According to DFT-r2SCAN, Ga2Al4P5As (Cm) has an a of 12.90 Å, a unit-cell edge length b of 3.889 Å and a c of 10.99 Å. At the DFT-HSE06 level, neutral interstitial Sc in Sc4AuGa3 (Pmm2) (32 atoms per supercell, pure elements as reference) (remark: doubtful: it includes the strain energy of another functional's geometry) shows a ΔE_f of 3.3 eV. At the vdW-DF-cx level, the neutral Ba vacancy (site 2 of 2) in NaBa3Ta2O9 (P-3m1) (45 atoms per supercell, pure elements as reference) (remark: doubtful: it includes the strain energy of another functional's geometry) shows a ΔE_f of 9.7 eV. At the HSEsol level, In3Ga2As4Sb (Cm) shows a theoretical largest gap near E_F of 0.410 eV and a theoretical energy separation between the highest filled and lowest empty states of 0.410 eV. According to DFT-PBEsol, a (001)-oriented surface of MgLa3Al (Cmcm) (d_slab = 8.2 Å) has a surface energy σ of 0.9 J m⁻². At the DFT-r2SCAN level, an Au dopant on a Zn site (site 4 of 5) in Ba2Zn7Al (P-4m2) (with 7.14% gold) shows an a of 4.463 Å, a c of 11.11 Å, a mean dopant–neighbour distance over the 5 closest atoms of 2.703 Å and a lattice volume change on a per-atom basis of 0.166 %. According to DFT (LDA), Mn3CoSi (P2_13) (remark: doubtful: it includes the strain energy of another functional's geometry) has an E_f of -0.3 eV per atom. At the DFT-HSE06 level, the (11-20) surface of In2TeSe (R-3m) (8.5 Å film) (remark: doubtful: it includes the strain energy of another functional's geometry) shows a surface energy σ of 0.2 J m⁻². According to SCAN+rVV10, a neutral Hf vacancy (site 1 of 4) in Hf4ZrSSe9 (P3m1) (45-atom cell, from the pure elements) (remark: doubtful: it includes the strain energy of another functional's geometry) has a ΔE_f of 7.7 eV. At the r²SCAN+rVV10 level, Ge3Bi10Se2Te21 (Cm) (middle one of the dopant pairs) shows a pair binding energy (negative = bound) of -0.356 eV. According to DFT-PBEsol, TiCoAgAl (P4mm) has an E_f of -0.3 eV per atom. At the DFT-r2SCAN level, a (010)-oriented surface of V5Ir (Cmmm) (d_slab = 6.2 Å) shows a work function Φ of 4.8 eV. At the DFT-PBEsol level, Hf4RhCu (P4/mmm) shows a density of states within about 0.2 eV of the Fermi energy of 0.587 states/eV per atom, a Hill-averaged shear modulus G_H of 61.85 GPa, a modulus of elasticity (Hill average) of 162.2 GPa, a C11 of 221.8 GPa, a C12 of 104.3 GPa and a C13 of 112.5 GPa. At the r²SCAN+rVV10 level, neutral interstitial H in Y2Pt2Pd4B (I4/mmm) (36 atoms per supercell, pure elements as reference) shows a ΔE_f of 0.7 eV. At the DFT-r2SCAN level, a Ga dopant on an In site in InBiO4 (P2/c) (1/4 substitution) shows a substitution energy E_sub of -0.1 eV. According to DFT-HSE06, a (0001)-oriented surface of ZrCu3 (P6_3/mmc) (d_slab = 4.2 Å) (remark: doubtful) has a density of states within about 0.2 eV of the Fermi energy of 0.667 states/eV per atom. At the DFT-PBEsol level, InGa4Al (C2/m) shows an a of 6.865 Å, a unit-cell edge length b of 4.806 Å, a c of 7.161 Å, a ρ_calc of 5.994 g/cm³, a mean nearest-neighbor separation of 2.685 Å and a lattice parameter β (conventional cell) of 99.37 deg. According to r²SCAN+D3(BJ)-ATM, a C dopant on a B site in BaScB2O6 (R-3) (1/8 substitution) has a density of states within about 0.4 eV of the Fermi energy of 0.375 states/eV per atom. At the DFT-r2SCAN level, CoPt2Cu4 (Immm) shows a mean atomic volume of 13 Å³/atom. According to HISS, HfTi3C2N2 (R-3m) has a density of states within about 0.4 eV of the Fermi energy of 0.243 states/eV per atom. At the HSE12s level, Au substituting for Pt in PtCu3 (Pm-3m) (1 in 8) shows a density of states within about 0.4 eV of the Fermi energy of 0.199 states/eV per atom. According to BEEF-vdW, a Sn dopant on a Pt site in NaPt3O4 (Pm-3n) (1/12 substitution) has a density of states within about 0.4 eV of the Fermi energy of 0.195 states/eV per atom. At the DFT-HSE06 level, the (110) surface of TiRu5Al4 (P4/mmm) (6.4 Å film) shows a density of states within about 0.2 eV of the Fermi energy of 0.509 states/eV per atom. According to DFT-HSE06, CaLa2Ni2 (Cmmm) has a theoretical bandgap of 0.0 eV.